Computed values

compound, symmetry, method, remark, result
Sc2Pd9Cu, "P4/mmm, No. 123", r²SCAN, -, formation energy per atom -0.6 eV atom⁻¹
Mg3InTe4, "I-42m, No. 121", r2SCAN+rVV10, -, V/N 35 A^3/atom
TaRuPd2, "P4/mmm, No. 123", r²SCAN, -, partial DOS of Ta 5d states at EF per eV and Ta atom 0.30; partial DOS of Ru 4d states at EF per eV and Ru atom 1.39; partial DOS of Pd 4d states at EF per eV and Pd atom 0.60
Y2ScRhAl3Si2, "Amm2, No. 38", r²SCAN, -, color coordinate L* 75; CIELAB a* 2; b* (CIELAB color) -2; chroma in the CIE L*a*b* colour space 3
Ca2BiAt, "R-3m, No. 166", r2SCAN+rVV10, -, V/N 36 A^3/atom
Zr10MnBi5, "I422, No. 97", r²SCAN, -, EFG tensor eigenvalue Vzz for Mn 5.14 ×10²¹ V/m²; electric field gradient asymmetry η at the manganese nucleus 0.00; absolute value of the nuclear quadrupole coupling constant of manganese 41.0 MHz; highest Mn NQR frequency 12.3 MHz
Ca3Al3SbSi2O14, P321, r²SCAN, -, average partial charge on calcium by Bader partitioning 1.67 e; average partial charge on aluminum by Bader partitioning 2.57 e; average partial charge on antimony by Bader partitioning 3.11 e; average partial charge on silicon by Bader partitioning 3.31 e; average partial charge on oxygen by Bader partitioning -1.60 e
ordered Ba0.5Ca2.5Ag, "Immm, No. 71", r²SCAN, -, formation energy per atom -0.1 eV atom⁻¹
Cr2Co3Zn, "P4/mmm, No. 123", r²SCAN, -, saturation magnetization 1.02 T; P(EF) 54 %
VCo6Si, P4/mmm, r²SCAN, -, Drude plasma energy ħΩ_p 3.80 eV; √⟨v_F²⟩ 2.51 ×10⁵ m/s; ρλ 9.37 ×10⁻¹⁶ Ω m²; minimum plasma frequency 3.49 eV; highest plasma frequency ωp in any direction 4.37 eV; figure of merit ρλ along the optimal transport axis 6.67 ×10⁻¹⁶ Ω m²
TiTa4, "R-3m, No. 166", r²SCAN, "metallic, and in good metals electrons carry most of the heat", "electronic contribution to the thermal conductivity (WF law, PBEsol, 300 K) 19 W/mK; B/G 3.56; longitudinal acoustic velocity 4.15 km s⁻¹; speed of sound (transverse waves) 1.87 km s⁻¹; average sound speed v_avg 2.11 km s⁻¹; Debye characteristic temperature 241 K; minimum lattice thermal conductivity 0.64 W/mK"
K2Ce2S5, "Cmce, No. 64", r2SCAN+rVV10, -, electron effective mass along c 13 mₑ; electron effective mass along b 13 mₑ